Simulation summary

r2SCAN ΔSCF on r2SCAN+rVV10 geometries run on (100)-oriented Si₀.₅Ge₀.₅ with a bare surface (tilted dimers, p(2×2) superstructure), C atom (in C8H13Pt; bonded to H, 2 C and Pt) of reacted Pt(MeCp)Me3 (split into C8H13Pt (on Ge and Si) and CH3 (on Si)), coverage 0.82 per nm² (remark: its lab check passed, but had no case like this; one random arrangement of the alloy; other products may be lower; less sure, as electrons probably drifted into a level that the hole pulls down) finished: core-level C 1s binding energy (from the vacuum level of the adsorbate-free surface, calibrated to one measured line) = 289.28 eV
r2SCAN run on layered hexagonal (held flat) AlN with Y on 25% of the cation sites, with the dopants filling adjacent basal planes in turn, stress-free, Al36Y12N48 cell (remark: not checked against measurements) finished: energy relative to the wurtzite phase = 322.9 meV per formula unit
LAK on r2SCAN geometries run on amorphous In-Ga oxide (In:Ga = 1:5), Ga atom (neighbours O at 1.82, 1.86 and 2.01 Å; H at 1.52 Å; nearest metal Ga at 2.97 Å; 1.52 Å from the defect) at interstitial H (charge -1; as H on metal; nearest metals Ga at 1.5 Å, Ga at 2.2 Å, Ga at 2.6 Å, Ga at 3.2 Å and Ga at 3.3 Å) (remark: such values missed their lab check; a learned potential made the glass; usually not the lowest form at this charge) finished: quadrupole coupling C_Q of ⁷¹Ga = 34.1 MHz, field-gradient asymmetry η = 0.59
G0W0@ωB97X-D3(BJ)//ωB97X-D3(BJ) run on gaseous NiCl2(tmeda), name: dichloro(tetramethylethylenediamine)nickel (remark: not checked against measurements) finished: binding energy of occupied level 43 (counted from the highest, with levels of like energy grouped) = 23.5 eV, binding energy of occupied level 44 (counted from the highest, with levels of like energy grouped) = 23.6 eV, binding energy of occupied level 45 (counted from the highest, with levels of like energy grouped) = 25.1 eV, binding energy of occupied level 46 (counted from the highest, with levels of like energy grouped) = 29.4 eV, binding energy of occupied level 47 (counted from the highest, with levels of like energy grouped) = 30.1 eV
TASK on r2SCAN geometries run on β-Ga₂O₃:Re (C2/m) with [Re] = 1.6×10²¹ cm⁻³ (4.17% of the Ga sites), periodic array of neutral dopants, site beside 6 O, at the undoped r2SCAN lattice, site symmetry m, no spin-orbit coupling (remark: the same calculation in HSE06 missed its lab check; dopant states pin the Fermi level, so the carrier count is an estimate) finished: calculated change in the band gap on doping (between the host-like band edges) = 0.087 eV
transition-state theory on r2SCAN+rVV10 run on silicon-rich amorphous SiN:H containing 13 at.% hydrogen (modeled as Si₅₂N₅₆H₁₆), one NH3 molecule, at one cell's bottleneck, centred 1.74 Å from the nearest atom of the undisturbed glass, closest contact H to N 1.57 Å (remark: not checked against measurements; the glass is a bond-switching model; for the intact gas, which may also react with the glass; the gas reacts beyond the saddle; a lower path may be missing; uncertain by an order of magnitude or more; a real film may be far more permeable) finished: log10 of the permeability in mol/(m s Pa) (that cell's, dilute gas, 200 °C) = -63.9, log10 of the permeability in mol/(m s Pa) (that cell's, dilute gas, 400 °C) = -49.7
r2SCAN molecular dynamics run on Si3N4, recoiling Si atom, β-Si3N4 structure, bonded to 4 N, 182-atom cell at 0 K, kicked along [-0.54 0.06 0.49 -1], 34° from pointing at a bonded neighbour, on a line that passes 0.3 Å from the Si atom 3.0 Å ahead (remark: not checked against measurements; from the kinematics of one head-on collision with a free atom) finished: minimum Xe ion energy to give the threshold recoil (for any lasting damage) = 160 eV, minimum electron energy to give the threshold recoil (for any lasting damage) = 705 keV
PW6B95-D3(BJ)//ωB97X-D3(BJ) run on reactant complex (RC) for the abstraction Al(CH₃)₃(g) + O(g) → Al(CH₂)(CH₃)₂(g) + OH(g), triplet (remark: not checked against measurements) finished: enthalpy at 298 K relative to the separated reactants = -164.2 kJ/mol
ωB97X-D3(BJ) run on gas-phase conversion of NbH₂Cl₃ to NbH₃Cl₂ via protonolysis by H₂ with release of HCl finished: Nb-Cl distance (reacting bond in the first reactant) = 2.30 Å, Nb-Cl Mayer bond order (reacting bond in the first reactant) = 1.08, Hirshfeld charge on the Nb in the first reactant = 0.67 e, H-H distance (reacting bond in the second reactant) = 0.76 Å, H-H Mayer bond order (reacting bond in the second reactant) = 1.00
PBEsol ΔSCF on r2SCAN+rVV10 geometries run on Si(111) surface with each topmost Si atom capped by one CH₃, surface C atom (bonded to 3 H, and to F of the adsorbate; 2.5 Å above the adsorbate-free surface's top heavy atom) beside reacted ClF3 (split into ClF (with no bond to the surface), CH3F (with CH3 from the slab, with no bond to the surface) and F (on Si)), coverage 0.87 per nm² (remark: other products may be lower) finished: core-level C 1s binding energy (from the vacuum level of the adsorbate-free surface, calibrated to one measured line) = 291.86 eV
r2SCAN run on In-Ga-O in the amorphous phase (In:Ga at. ratio 2:1), O atom (bonded to 3 In; 3.81 Å from the defect) at two interstitial H from a split H2 (charge 0; as one H on metal and a hydroxyl; the metals nearest to either H are In at 1.8 Å, Ga at 2.6 Å, In at 2.7 Å, In at 2.7 Å and In at 2.8 Å) (remark: such values missed their lab check; a learned potential made the glass) finished: quadrupole coupling C_Q of ¹⁷O = 5.20 MHz, field-gradient asymmetry η = 0.41
G0W0@ωB97X-D3(BJ)//ωB97X-D3(BJ) run on gaseous SnEtCl3, name: trichloro(ethyl)tin finished: binding energy of occupied level 1 (counted from the highest, with levels of like energy grouped) = 11.1 eV
PBEsol run on zinc-blende GaAs (space group F-43m), interstitial Pt, neutral (remark: rough, as an atom is too loosely held to be harmonic) finished: on-site force constant of Pt (softest direction) = 1.5 eV/Å², on-site force constant of Pt (intermediate direction) = 7.0 eV/Å², on-site force constant of Pt (stiffest direction) = 7.0 eV/Å²
HSE06-D3(BJ)//r2SCAN+rVV10 run on amorphous HfO2 with 6.7 OH per nm², reaction O-Zr(C5H5)(NMe2)2* + H2O → O-Zr(C5H5)(NMe2)(OH)* + HNMe2 (co-reactant's ligand exchange; following O-H* + ZrCp(NMe2)3 → O-Zr(C5H5)(NMe2)2* + HNMe2; the grafted Zr is bonded to one O and one OH of the surface), 1.19 nm² cell (remark: r2SCAN+rVV10 missed its lab check on barriers; one patch of a glass that a learned potential made) finished: activation barrier (from the adsorbed state) = 0.60 eV, transition-state energy (relative to the separated reactants) = -0.20 eV, reverse barrier (from an intermediate) = 0.81 eV, overall barrier (largest rise from any state to a later one, desorption included) = 0.61 eV
PBEsol ΔSCF on r2SCAN+rVV10 geometries run on adsorbate-free Ag (111) facet, surface Ag atom (bonded to 9 Ag, and to O of the adsorbate; level with the adsorbate-free surface's top heavy atom) beside the adsorbed product of the step MoO2Cl2 → MoO2Cl* + Cl*, coverage 0.87 per nm² (remark: its lab check passed, but had no case like this; the product may have lower forms) finished: core-level Ag 3d5/2 binding energy (from the Fermi level, calibrated to one measured line) = 368.20 eV, core-level Ag 3d5/2 binding-energy shift (relative to the substrate's own line) = -0.12 eV
RPBE ΔSCF on r2SCAN+rVV10 geometries run on adsorbate-free Co (0001) facet, surface Co atom (bonded to 9 Co, and to W of the adsorbate; 0.2 Å below the adsorbate-free surface's top heavy atom) beside intact adsorbed WF6, coverage 1.19 per nm² (remark: its lab check passed, but had no case like this; partly dissociated, with a bond stretched by over 18%; about the mean of a spin-split line) finished: core-level Co 2p3/2 binding-energy shift (relative to the substrate's own line) = 0.05 eV
RPBE//rev-vdW-DF2 run on dissociation of adsorbed CH₃OH into adsorbed CH₃O and H on Mo(110) at an EtCp precoverage of 2.3 nm⁻², 1.75 nm² cell finished: reverse activation barrier from the separately adsorbed products = 1.50 eV, energy of the transition state relative to the gas-phase reactant = 0.91 eV
HISS run on rutile tin dioxide, Mo_Sn center, net spin 0 μB at charge +2 and 1 μB at charge +1 (remark: such values missed their lab check) finished: relaxation energy (charge +2, from the geometry of charge +1) = 0.97 eV, Huang Rhys factor (charge +2, from the geometry of charge +1) = 22, effective phonon energy (charge +2, along the +2/+1 configuration coordinate) = 38 meV, relaxation energy (charge +1, from the geometry of charge +2) = 1.03 eV, Huang Rhys factor (charge +1, from the geometry of charge +2) = 23, effective phonon energy (charge +1, along the +2/+1 configuration coordinate) = 38 meV
r2SCAN run on amorphous 1:3:6 indium-gallium-zinc oxide, Zn atom (bonded to 4 O; 2.34 Å from the defect) at an O vacancy with one H 2.4 Å away (charge -1; as H on metal; the missing O was bonded to 2 In, 1 Ga and 1 Zn; the metals nearest to the vacant site are In at 1.7 Å, Ga at 1.9 Å, Zn at 2.3 Å, In at 2.6 Å and Zn at 3.4 Å) (remark: such values missed their lab check; a learned potential made the glass; it may ionize in a larger cell; metals trap two of the electrons, and in HSE06 such forms are almost never as stable as charge +1) finished: quadrupole coupling C_Q of ⁶⁷Zn = 39.9 MHz, field-gradient asymmetry η = 0.27
r2SCAN+rVV10 run on SiO₂(101) (α-cristobalite, 4.9 single silanols/nm²), reaction O-H* + SnMe(NMe2)3 → O-Sn(NMe2)3* + CH4 (first ligand exchange), 1.63 nm² cell (remark: charges from the smooth valence density) finished: Bader charge of the reacting H atom at the transition state = 0.48 e, Bader charge of the reacting Sn atom at the transition state = 2.09 e, Bader charge of the reacting C atom at the transition state = -0.45 e
r2SCAN run on In-Ga-O in the amorphous phase (In:Ga at. ratio 1:2), Ga atom (with a share of the trapped electrons; neighbours O at 1.87, 1.89 and 1.91 Å; nearest metal In at 2.67 Å; 1.78 Å from the defect) at an O vacancy (charge 0; the missing O was bonded to 1 In and 2 Ga; nearest metals In at 1.7 Å, Ga at 1.8 Å, Ga at 2.8 Å, Ga at 3.1 Å and In at 3.3 Å) (remark: not checked against measurements; a learned potential made the glass; includes a lasting rearrangement of the glass; with the core hole its sign may differ) finished: initial-state Ga 1s binding-energy shift (relative to its element's mean in the defect-free film) = 0.10 eV, initial-state Ga 1s binding-energy shift (relative to the same atom without the defect) = 0.08 eV
r2SCAN run on In-Zn-O in the amorphous phase (In:Zn at. ratio 1:1), Zn atom (bonded to 6 O; 3.70 Å from the defect) at an O vacancy holding one H (charge -1; as H on metal; the missing O was bonded to 1 In and 3 Zn; nearest metals Zn at 2.2 Å, Zn at 2.2 Å, Zn at 2.2 Å, In at 2.3 Å and Zn at 2.7 Å) (remark: not checked against measurements; a learned potential made the glass; it may ionize in a larger cell; metals trap two of the electrons, and in HSE06 such forms are almost never as stable as charge +1; without the cell's charged background, about 0.2 eV higher per unit of positive charge; with the core hole its sign may differ) finished: initial-state Zn 1s binding-energy shift (relative to its element's mean in the defect-free film) = -0.40 eV, initial-state Zn 1s binding-energy shift (relative to the same atom without the defect) = 0.09 eV
HSE06 on r2SCAN+rVV10 geometries run on Cd-substituted γ-InSe (R3m, 3.12% Cd on the In site, 5.3×10²⁰ cm⁻³), bulk layered crystal, periodic array of neutral dopants, site beside 3 Se and 1 In (in its layer's lower half, along z), at the undoped r2SCAN+rVV10 lattice, site symmetry 3m, no spin-orbit coupling (remark: this method missed its lab check; another form is close in energy, and other methods may prefer it) finished: calculated change in the band gap on doping (between the host-like band edges) = -0.070 eV
HSE06 run on oxygen vacancy near the Al₂O₃/In₀.₅Ga₀.₅As(110) interface, 0.8 Å into the amorphous Al2O3 from interface 2, the lower (110) face of In0.5Ga0.5As against Al2O3, at a site bonded to 2 Al + 1 Ga (remark: one site in one model; one charge is only metastable; the glass itself may hold the carrier; includes a wider rearrangement of the stack; not converged with the cell's size; this method missed its lab check) finished: transition level above valence band of In0.5Ga0.5As (-1/-2) = 1.09 eV, transition level below conduction band of In0.5Ga0.5As (-1/-2) = -0.57 eV, transition level above valence band of amorphous Al2O3 (-1/-2) = 4.40 eV, transition level below conduction band of amorphous Al2O3 (-1/-2) = 1.04 eV
HSE06 run on wurtzite aluminum nitride (space group P6₃mc, No. 186), nearest-neighbor Ge_Al–Sc_Al pair, charge 0, spin 1/2, about C1 symmetry, nucleus: N with 3 Al at 1.88 to 1.92 Å and 1 Ge at 1.93 Å, 1.93 Å from the atom with the most spin (remark: this charge is never the stable one) finished: principal ¹⁴N hyperfine value (smallest in size) = 47.1 MHz, principal ¹⁴N hyperfine value (middle in size) = 47.3 MHz, principal ¹⁴N hyperfine value (largest in size) = 61.0 MHz, core-polarization part of the isotropic ¹⁴N hyperfine coupling = -3.72 MHz
LAK on r2SCAN geometries run on amorphous 2:1:1 indium-gallium-zinc oxide, Ga atom (neighbours O at 1.84, 1.89 and 1.95 Å; nearest metal In at 2.97 Å; 1.75 Å from the defect) with the most spin in its sphere at an O vacancy with one H 2.0 Å away (charge 0; as H on metal; the missing O was bonded to 1 In, 1 Ga and 1 Zn; the metals nearest to the vacant site are Ga at 1.7 Å, In at 2.3 Å, Zn at 2.6 Å, Zn at 2.9 Å and Ga at 3.4 Å) (remark: not checked against measurements; a learned potential made the glass; the isotropic part lacks core polarization; this form is never the stable one in HSE06) finished: isotropic ⁶⁹Ga hyperfine coupling = 2665 MHz, principal ⁶⁹Ga hyperfine value (smallest in size) = 2586 MHz, principal ⁶⁹Ga hyperfine value (middle in size) = 2587 MHz, principal ⁶⁹Ga hyperfine value (largest in size) = 2823 MHz
r2SCAN-D4/SMD//B3LYP-D4 run on the aqueous cleavage of the Ti-O bond of Ti(OH)F2-OTi(OH)3 (a cluster model of TiO2) by HF2⁻, 3 further explicit waters, etchant at 1 mol/L, a path on which the metal first binds the new group (remark: this method missed its lab check; includes the metal's uptake of water; the metal may hold too few waters; forms with a further bridge, which can be much lower, were left out) finished: Gibbs energy of the reactant complex relative to the separated reactants (25 °C) = -42.9 kJ/mol, Gibbs energy of the first transition state relative to the separated reactants (Ti-F forms and H transfer, 25 °C) = -17.3 kJ/mol, Gibbs energy of the first intermediate relative to the separated reactants (with the bond whole and a new group other than water on the metal, 25 °C) = -66.7 kJ/mol, Gibbs energy of the second transition state relative to the separated reactants (Ti-F forms, 25 °C) = -38.7 kJ/mol, Gibbs energy of the second intermediate relative to the separated reactants (with the bond whole and a new group other than water on the metal, 25 °C) = -92.6 kJ/mol, Gibbs energy of the third transition state relative to the separated reactants (2 H transfers, 25 °C) = -35.1 kJ/mol
RPBE//rev-vdW-DF2 run on CH3OH adsorbed on Ru(0001) precovered with 1.3 hfac per nm², 1.59 nm² cell, hfac: hexafluoroacetylacetonate (remark: the same calculation in rev-vdW-DF2 missed its lab check on clean surfaces; the clean surface's cell may differ in width) finished: change in adsorption energy from the clean surface (positive if weaker) = -0.20 eV
RPBE//r2SCAN+rVV10 run on bare anatase TiO2(101), reaction AlCl3 → AlCl2* + Cl* (dissociative adsorption), 1.16 nm² cell (remark: r2SCAN+rVV10 missed its lab check on barriers) finished: activation barrier (from the adsorbed state) = 0.89 eV, transition-state energy (relative to the separated reactants) = -0.37 eV, reverse barrier = 0.46 eV
HSE06 on r2SCAN geometries run on Ga-Zn-O in the amorphous phase (Ga:Zn at. ratio 2:1), Ga atom (bonded to 4 O; 3.99 Å from the defect) at an O vacancy holding two H (charge 0; as two H on metals; the missing O was bonded to 2 Ga and 2 Zn; nearest metals Zn at 1.7 Å, Ga at 2.0 Å, Ga at 2.2 Å, Zn at 2.4 Å and Zn at 3.5 Å) (remark: such values missed their lab check; a learned potential made the glass) finished: quadrupole coupling C_Q of ⁷¹Ga = -13.3 MHz
HSE06-D3(BJ) on r2SCAN+rVV10 geometries run on SnSSe over HfSe₂ (Se, Sn and S planes from the bottom up) at the AbC AcB/AbC BaC midpoint stacking, sites lettered from the bottom, anions in capitals, strained to a common lattice (remark: not checked against measurements; sensitive to the layer spacing, which this method didn't relax) finished: energy relative to AbC AcB stacking = 32.29 meV per unit cell
PBE0-D3(BJ)/SMD//B3LYP-D4 run on aqueous cleavage of the Si-P bond of SiH2(OH)-PH2 (a cluster model of phosphorus-doped silicon) by water (helped by NH3), 3 further explicit waters, etchant at 1 mol/L, associative path (remark: this method missed its lab check; the change with temperature is unreliable) finished: log10 of the Eyring rate per bond in s⁻¹ (80 °C, 1 mol/L of etchant) = 4.8